Y2NiCoO6 [P21/c]; r²SCAN+U; electron effective mass for density of states calculations 3.4 m₀; Nc at 300 K 1.6e+20 cm⁻³; energy of the next same-spin conduction band above the lowest conduction band 0.00 eV; separation between the spin-up and spin-down conduction band minima 0.53 eV; effective hole mass 1.1 m₀; valence-band density-of-states effective mass 1.1 m₀
tetragonal Ca2NiCu4Ga3 [P-4m2, #115]; r2SCAN; C11 101 GPa; C12 64.8 GPa; C13 81.6 GPa; C33 116 GPa; C44 27.5 GPa; C66 27.8 GPa
monoclinic BiGa2AlSe6 [C2/c, #15]; r²SCAN+rVV10; average Bader charge of Bi 1.15 e; average Bader charge of Ga 1.07 e; average Bader charge of Al 2.20 e; average Bader charge of Se -0.92 e
tetragonal CsRbCaBr4 [I4mm, #107]; r²SCAN+rVV10; average electron effective mass 0.40 m₀
IrTeCl2 [C2/m]; r2SCAN; energy above the convex hull 28 meV per atom; E_coh 3.60 eV/atom; volumetric mass density 6.87 g/cm^3; ΔHf (incl. SOC) -0.601 eV/atom
CuMn2Br6 [Ibam]; r²SCAN+U+rVV10; formation energy from the elements -0.9 eV/atom
C11H12AgBrN2 [P-1]; r²SCAN + spin-orbit coupling; spin splitting of the valence band 0.00 meV; valence-band spin-splitting coefficient α 0.00 eV Å; CB spin splitting 0.00 meV; spin-splitting parameter α of the conduction band 0.00 eV Å
RbAcCuO3 [C2/m]; r²SCAN+U; formation energy from the elements -2.2 eV/atom
orthorhombic MgB4 [Pnma, #62]; r2SCAN; hole eff. mass (a direction) 0.13 m₀; hole effective mass along c 0.56 m₀; hole effective mass along [010] 0.72 m₀
triclinic LiBaF4 [P-1, #2]; r²SCAN shifted to the HSE06 gap; photon energy hν at the 1 per micron onset of direct absorption 3.32 eV; calculated absorption onset energy minus bandgap 0.09 eV; photon energy hν at the 10 per micron onset of direct absorption 3.47 eV; direct-transition absorption coefficient α(589 nm) 0.00 per μm; ideal solar cell efficiency for a 0.5 μm thick absorber with direct absorption only 2.1 %
cubic SrCaAgZn [F-43m, #216]; r2SCAN; 4d-projected local density of states at the Fermi level per eV per strontium atom 1.04; 3d-projected local density of states at the Fermi level per eV per calcium atom 0.73; 4d-projected local density of states at the Fermi level per eV per silver atom 0.044; 3d-projected local density of states at the Fermi level per eV per zinc atom 0.006
orthorhombic ZrPd4Sn [Cmmm, #65]; r2SCAN; bare Drude plasma energy 4.88 eV; minimum Drude plasma frequency over polarization directions 3.97 eV; energy of the lowest plasmon mode 12.37 eV; solar energy absorption of an opaque layer 47 %; luminous transmittance of a 10 nm thick film 26 %; bandwidth of hyperbolic dispersion 0.00 eV
orthorhombic Nb6VMo5 [Immm, #71]; r2SCAN; slope of ln(magnetic moment) vs. ln(volume) 3.56; inverse volume compressibility 206 GPa
orthorhombic LaNbN2 [Pnma, #62]; r2SCAN; average Bader charge of La 1.62 e; average Bader charge of Nb 1.82 e; average Bader charge of N -1.72 e
V5Cr4Ru [P4/mmm]; r2SCAN; 3d-projected local density of states at the Fermi level per eV per vanadium atom 0.71; 3d-projected local density of states at the Fermi level per eV per chromium atom 0.51; 4d-projected local density of states at the Fermi level per eV per ruthenium atom 0.24
monoclinic C13H21NO4S [C2, #5]; r²SCAN+rVV10 shifted to the HSE06 gap; RI at 589 nm (51° from the c axis) 1.65; refractive index for 589 nm light polarised at an angle of 25° to the a-axis 1.65; refractive index at 589 nm for light polarized along b 1.66